* Ba4AuZn3 (space group Pmm2): DFT-r2SCAN ρλ figure of merit along the worst transport axis 47.6 ×10⁻¹⁶ Ω m²
* hexagonal ErOs₂ (space group P6₃/mmc): DFT-r2SCAN ρλ figure of merit along the worst transport axis 13.5 ×10⁻¹⁶ Ω m²
* monoclinic BaPt₂InSn (space group P2₁/m): DFT-r2SCAN ρλ figure of merit along the worst transport axis 27.3 ×10⁻¹⁶ Ω m²
* orthorhombic AuZn₂ (space group Cmcm): DFT-r2SCAN ρλ figure of merit along the worst transport axis 11.0 ×10⁻¹⁶ Ω m²
* orthorhombic Sc₃CuSe (space group Cmcm): DFT-r2SCAN ρλ figure of merit along the worst transport axis 36.7 ×10⁻¹⁶ Ω m²
* Ca3PdSn3Ge2 (space group P-62m): DFT-r2SCAN ρλ figure of merit along the worst transport axis 26.4 ×10⁻¹⁶ Ω m²
* hexagonal HfPdGe (space group P-62m): DFT-r2SCAN ρλ figure of merit along the worst transport axis 73.4 ×10⁻¹⁶ Ω m²
* monoclinic Co₂Rh₄Ir₅ (space group C2/m): DFT-r2SCAN ρλ figure of merit along the worst transport axis 16.3 ×10⁻¹⁶ Ω m²
* tetragonal CrPdPt₆ (space group P4/mmm): DFT-r2SCAN ρλ figure of merit along the worst transport axis 9.12 ×10⁻¹⁶ Ω m²
* orthorhombic ScRuSn (space group Cmcm): DFT-r2SCAN ρλ figure of merit along the worst transport axis 17.0 ×10⁻¹⁶ Ω m²
* rhombohedral Sr₂CoIr (space group R3m): r2SCAN+rVV10 ρλ figure of merit along the worst transport axis 552 ×10⁻¹⁶ Ω m²
* tetragonal Ba₄GaBi₄ (space group P4₂/nmc): r2SCAN+rVV10 ρλ figure of merit along the worst transport axis 52.5 ×10⁻¹⁶ Ω m²
* tetragonal LaRhPdGa₂ (space group I-4m2): DFT-r2SCAN ρλ figure of merit along the worst transport axis 18.5 ×10⁻¹⁶ Ω m²
* Y2In3Si (space group Pmm2): DFT-r2SCAN ρλ figure of merit along the worst transport axis 25.5 ×10⁻¹⁶ Ω m²
* monoclinic Gd₂MgRhO₆ (space group P2₁/c): DFT-r2SCAN ρλ figure of merit along the worst transport axis 450 ×10⁻¹⁶ Ω m², current spin polarization 100 %
* monoclinic Y₃ScMg (space group C2/m): DFT-r2SCAN ρλ figure of merit along the worst transport axis 165 ×10⁻¹⁶ Ω m²
* orthorhombic Zr₂Ni₃Al₅ (space group Cmc2₁): DFT-r2SCAN ρλ figure of merit along the worst transport axis 79.7 ×10⁻¹⁶ Ω m²
* tetragonal Hf₃MnRh₂ (space group P4/mmm): DFT-r2SCAN ρλ figure of merit along the worst transport axis 23.9 ×10⁻¹⁶ Ω m²
* monoclinic Ba₂Sn₂As₂P (space group C2/m): r2SCAN+rVV10 ρλ figure of merit along the worst transport axis 192 ×10⁻¹⁶ Ω m²
* monoclinic Sc₂Ti₃TaN₆ (space group C2/m): DFT-r2SCAN ρλ figure of merit along the worst transport axis 15.1 ×10⁻¹⁶ Ω m²
* hexagonal Ag₃Zn₄ (space group P6₃/m): DFT-r2SCAN ρλ figure of merit along the worst transport axis 13.2 ×10⁻¹⁶ Ω m²
* monoclinic Pd₂PtAg₆ (space group C2/m): DFT-r2SCAN ρλ figure of merit along the worst transport axis 19.1 ×10⁻¹⁶ Ω m²
* tetragonal Sr₂MnPd₃Sn₄ (space group P-4m2): DFT-r2SCAN ρλ figure of merit along the worst transport axis 66.6 ×10⁻¹⁶ Ω m²
* orthorhombic Eu₃Pd₄P₄ (space group Pmmm): DFT-r2SCAN ρλ figure of merit along the worst transport axis 26.5 ×10⁻¹⁶ Ω m², current spin polarization -25 %